Calculated properties

initially bare TiN(100), after adding 8.4 O per nm², one impact of a neutral 25 eV Ar atom, incident along the normal, aimed at a point 0.1 Å from the highest Ti atom, on a line that passes 0.10 Å from Ti at the top and 1.90 Å from O 0.2 Å above the top, slab at 0 K, at the moment of the greatest force on the projectile
functional: r²SCAN
remark: not checked against measurements; one trajectory, not a mean
relative potential energy (reference: substrate at rest, projectile far from the surface): 15.39 eV

bare W(211), recoil ejection of W from the surface, kick along the outward normal to the W atom, which has 8 W-W bonds to the surface and is outermost, 0.98 nm² cell at 0 K, one trajectory after a recoil of 10.59 eV
functional: r2SCAN molecular dynamics
surface-normal KE of W (t = 195.63 fs): 0.85 eV
surface-normal KE of W (t = 249.63 fs): 0.63 eV

hydroxylated α-cristobalite SiO<sub>2</sub>(101) with 4.9 single silanols per nm², reaction O-H* + FeCp2 → O-Fe(C5H5)* + CpH (first ligand exchange), cell cross-section 1.63 nm² parallel to the surface
functional: r2SCAN+rVV10
remark: a structure isn't fully relaxed; its electronic state is in doubt
d(H–C) at the TS (bond formed): 1.42 Å
d(Fe–O) at the TS (bond formed): 1.96 Å
d(O–H) at the TS (bond cleaved): 1.21 Å
TS bond length r(Fe–C), shortest of 5 bonds broken in the reaction: 2.15 Å
length of the longest of 5 scissile Fe–C bonds in the TS geometry: 3.31 Å
lower bound on ν<sub>imag</sub> at the transition state: 1054 cm^-1

tetragonal hafnium oxide, Rh<sub>Hf</sub>, optimal growth conditions for doping, Rh at -0.32 eV and Hf at -8.7 eV on a chemical-potential scale where the pure elements are 0
functional: r2SCAN with HSE06 band edges
remark: not checked against measurements
formation energy E<sub>f</sub> of the defect with charge +4 for a Fermi level at the top of the valence band: -3.74 eV
formation energy E<sub>f</sub> of the defect with charge +3 for a Fermi level at the top of the valence band: -2.44 eV
formation energy E<sub>f</sub> of the defect with charge +2 for a Fermi level at the top of the valence band: -1.12 eV
formation energy E<sub>f</sub> of the defect with charge +1 for a Fermi level at the top of the valence band: 0.38 eV
formation energy E<sub>f</sub> of the defect with charge 0 for a Fermi level at the top of the valence band: 1.99 eV
formation energy E<sub>f</sub> of the defect with charge -1 for a Fermi level at the top of the valence band: 4.60 eV

cubic ordered AlSb<sub>0.75</sub>As<sub>0.25</sub> (P-43m), Ta<sub>Al</sub>, alloy with an ordered atomic arrangement
functional: G₀W₀@r2SCAN + r2SCAN+rVV10 relaxation energies
remark: spin-orbit coupling matters here, and is left out; less sure for a partly filled d or f shell; a charge may not be stable; not converged with the cell's size; not checked against measurements
trap level E<sub>t</sub> − E<sub>v</sub> (2+/+): 0.31 eV

amorphous In-Ga-Zn oxide (In:Ga:Zn = 1:3:6), H atom (neighbours Ga at 1.61 Å (which has 3 O), Zn at 1.76 Å (3 O); nearest O at 2.76 and 2.80 Å) at an O vacancy holding two H (charge 0; as two H on metals; the missing O was bonded to 1 Ga and 3 Zn; nearest metals Ga at 1.6 Å, Zn at 2.1 Å, Zn at 2.2 Å, Zn at 2.7 Å and Zn at 3.4 Å)
functional: HSE06 on r2SCAN geometries
remark: such values missed their lab check, which had only other elements; a learned potential made the glass
quadrupolar coupling C_Q(²H): 0.077 MHz
quadrupole asymmetry parameter η: 0.30

amorphous Ga-Zn oxide (Ga:Zn = 1:5), O atom (bonded to 4 Zn at 1.96 to 2.01 Å), defect-free, quenched sample 6
functional: HSE06 on r2SCAN geometries
remark: such values missed their lab check; a learned potential made the glass
¹⁷O quadrupolar coupling constant C_Q: 2.04 MHz

aqueous [Au(C2H8N2)(OH)(H2O)]²⁺, square planar, singlet, ligand bound by 2 amine N; ligand, in any protonation state: ethylenediamine
functional: ωB97M-V/SMD//B3LYP-D4 with no outer waters
intrinsic atomic orbital partial charge on gold: 1.43 e
intrinsic atomic orbital charge on the ethylenediamine ligand: 0.84 e
sum of IAO atomic charges over the coordinated water molecule: 0.24 e
IAO partial charge of the OH ligand: -0.51 e
most positive IAO partial charge among the hydrogen atoms: 0.466 e

aqueous cleavage of the Si-C bond of SiF3-C≡CH (a cluster model of a low-k film, as made or after a plasma) by OH⁻, 3 additional explicit H₂O, etchant at 1 mol L⁻¹, alternative pathway (associative) rather than the lowest found
functional: LC-ωPBE-D3(BJ)/SMD//B3LYP-D4
remark: this method missed its lab check; rough, as a constrained structure stands in for a saddle
Gibbs energy of activation at 25 °C taken as the largest increase from the reactants or any preceding minimum: 96.1 kJ mol⁻¹

a-GaZnO (Ga:Zn = 5:1), Ga atom (bonded to 4 O; 3.34 Å from the defect) at an O vacancy holding two H (charge 0; as two H on metals; the missing O was bonded to 3 Ga; nearest metals Ga at 1.7 Å, Ga at 1.9 Å, Ga at 2.3 Å, Ga at 3.3 Å and Ga at 3.4 Å)
functional: LAK on r2SCAN geometries
remark: such values missed their lab check; a learned potential made the glass
nuclear quadrupole coupling constant C_Q of ⁷¹Ga: 28.1 MHz

monoclinic zirconia, Sr<sub>Zr</sub>, charge -1, spin 1/2, about C1 symmetry, nucleus: Sr with 7 O at 2.29 to 2.49 Å, part of the defect, 2.38 Å from the atom with the most spin
functional: PBEsol on HSE06 geometries
remark: this charge is never the stable one; the sign means little, as η is near 1
⁸⁷Sr QCC (eQV_zz/h): 68.0 MHz

Al(CH3CH(CH2)CH3)2Cp adsorbed on Al-terminated D023-ZrAl3(110)
functional: detailed balance with unit sticking on optB88-vdW//rev-vdW-DF2
remark: the same calculation in rev-vdW-DF2 missed its lab check on binding energies; some starts fell apart, so it may be short-lived
log10(k<sub>d</sub>/s⁻¹) for desorption at 200 °C: 4.3
log10(k<sub>d</sub>/s⁻¹) for desorption at 300 °C: 6.8
log10(k<sub>d</sub>/s⁻¹) for desorption at 400 °C: 8.5

cubic indium oxide, Bi<sub>In</sub>, C2 site of the In sublattice, net charge +2, 1x10^20 defects per cm^3, ignoring scattering by free electrons and holes
functional: HSE06 (partly with r2SCAN force constants) + T-matrix and Boltzmann transport
remark: the same calculation in r2SCAN missed its lab check on dopants that give free carriers; the defect's scattering is probably a little low
phonon thermal conductivity at room temperature with defect-induced force-constant changes but no mass difference: 12.2 W/m·K

Ni substituting for Cu at the coincidence interface of Al-terminated θ-CuAl2(001) with O-terminated α-quartz SiO2(0001), one solute atom per 1.08 nm², matched at 3:5 surface cells, rotated by 15°, SiO2 strained by 3.5% and -0.4%
functional: PBEsol
remark: the same calculation in r2SCAN missed its lab check; an idealized interface, with no sites tried inside the SiO2; the partner has distorted; the conductor would break within itself first; the fracture surfaces are metastable; the bare oxygen-rich face may have a lower form
change in ideal work of separation per segregant atom, Rice-Wang thermodynamic model, segregant on the CuAl<sub>2</sub> fracture surface (negative if embrittling): 0.15 eV

surface-fluorinated α-Al<sub>2</sub>O<sub>3</sub>(0001), 10.2 F nm⁻², ligand transfer F* + Zn(C2H5)2 → C2H5* + ZnF(C2H5), which hands C2H5 to a top Al atom (originally bonded to 2 O and 2 F), simulation cell with a 1.37 nm² cross-section parallel to the surface
functional: ωB97M-V//r2SCAN+rVV10
remark: not checked against measurements; the starting site has a lower form
pre-reaction adsorption energy, negative for a bound state: -0.74 eV
overall reaction energy, separated reactants to separated products: 0.38 eV
energy change from the separated reactants to the products as adsorbed, desorption not included: -0.78 eV
product desorption energy: 1.16 eV

WCl(ad) → W(ad) + Cl(ad) on the Si-terminated tetragonal WSi<sub>2</sub>(112) slab pre-dosed with 12.1 Si per nm², 1.24 nm² of surface per periodic cell
functional: rev-vdW-DF2
remark: the surface itself rearranges
transition-state W–Cl bond length for the bond being broken: 3.22 Å
imaginary frequency of the transition state (magnitude, rigid slab): 78 cm^-1
net Bader charge of the adsorbate at the transition state: -0.56 e
ZPE(TS) − ZPE(reactant state): -0.01 eV

cubic yttrium oxide, Cu<sub>Y</sub>, Y site in a shell of 6 O, mean radius 2.28 Å, charge states +1 and 0 with net moments of 1 μB and 2 μB respectively, the 0 state being metastable
functional: HSE06
remark: the host also self-traps holes; such barriers missed their lab check, and real ones can be far lower
height of the crossing point above the initial-state minimum in the configuration coordinate diagram, hole capture at q = 0: 0.00 eV
non-radiative hole-capture barrier by Marcus theory, starting from charge state 0: 0.01 eV

β-gallium oxide, C<sub>O</sub>-H<sub>i</sub> complex, 3-fold Ga-coordinated O site, mean distance 1.91 Å, total magnetic moment 1 μB for q = 0 and 0 μB for q = -1
functional: DD-r2SCAN
remark: one charge is never the lowest (negative U); the host also self-traps holes; from an extrapolated curve; such barriers missed their lab check, and real ones can be far lower
height of the crossing point above the initial-state minimum in the configuration coordinate diagram, hole capture at q = -1: 1.08 eV

surface reaction hfac(ads) + N<sub>2</sub>H<sub>4</sub>(ads) → Hhfac(ads) + NH<sub>2</sub>NH(ads) on Ir(100), Hhfac: hexafluoroacetylacetone (enol), hfac: hexafluoroacetylacetonate
functional: rev-vdW-DF2
remark: not checked against measurements
reaction energy at infinite separation of the adsorbed species: -0.25 eV

adsorbate-free Si(100) with tilted dimers in a p(2×2) arrangement, band of the Si-Si stretch of Si bonded to three C and Si (mixed with the motion of the slab's own bonds; one mode per cell) at the reacting site after the step SiMe3Cl → SiMe3* + Cl*, cell covering 1.2 square nanometres
functional: rev-vdW-DF2
remark: not checked against measurements; the product may have lower forms
out-of-plane IR intensity per cell: 0.4 km/mol

β-Si<sub>3</sub>N<sub>4</sub>(0001) covered with NH<sub>2</sub> (6.0 nm⁻²) and NH (6.0 nm⁻²), those unreacted N-H bonds that were held in place (16 per cell) around the step N-H* + HfCl4 → N-HfCl3* + HCl, cell covering 1.5 square nanometres
functional: finite-field PBEsol
remark: not checked against measurements; each bond is taken as a local mode
total IR int. of their str. modes (before step, out-of-plane E-field): 164 km/mol

OH⁻-mediated Al–O bond scission in the Al₂O₃ model cluster AlCl₂(H₂O)-OAl(OH)₂(H₂O) in water, 3 further explicit waters, etchant at 1 mol/L, hydrolysis
functional: ωB97M-V/SMD//B3LYP-D4
remark: this method missed its lab check; includes the metal's uptake of water; the metal may hold too few waters; forms with a further bridge, which can be much lower, were left out
ΔE<sub>elec</sub> of the reactant complex vs. separated reactants: -166.8 kJ mol⁻¹
ZPE-uncorrected electronic energy of the Al–O scission saddle point relative to the separated-reactant limit: -128.2 kJ mol⁻¹
electronic energy of the exit-channel complex relative to the separated-reactant asymptote: -156.4 kJ mol⁻¹

(10-10) surface of AlN with one NH<sub>2</sub> group bound to each outermost aluminum atom and one hydrogen atom to each outermost nitrogen atom, Si atom (in Cl3Si; bonded to 3 Cl, and to 2 N of the surface) of the adsorbed product of the step N-H* + SiCl4 → N-SiCl3* + HCl, at a coverage of 1.08/nm²
functional: r2SCAN on r2SCAN+rVV10 geometries
remark: the product may have lower forms
Bader charge on Si in the ground state: 2.94 e
Bader charge on core-ionised Si, counting the hole's positive charge: 2.40 e
screening electrons gained by the adsorbate with the core hole (Bader count, which overstates charge transfer): 0.54

W at the Σ3 (112)[1-10] symmetric tilt grain boundary in fcc Cu, one solute atom per 0.63 nm²
functional: RPBE
remark: only its sign in r2SCAN was checked against measurements
Rice-Wang change in work of separation per solute atom, solute left in its as-cleaved position (negative if embrittling): 0.86 eV